DFT results

With DFT (PBEsol), we obtain for ZrSiC<sub>2</sub> in P3m1 ((0001) biaxial strain, ε = -1.5%) an E(ε) − E(0) of 5.794 meV atom⁻¹ and a mean in-plane stress (negative in compression) of -4.561 GPa.
Calculations on Pd<sub>5</sub>Ag<sub>2</sub>Se (palladium silver selenide) in I4mm (in the Pd<sub>5</sub>Ag<sub>2</sub>Te lattice) with vdW-DF-C09 yield a density of states within about 0.2 eV of the Fermi energy of 0.653 states/eV per atom.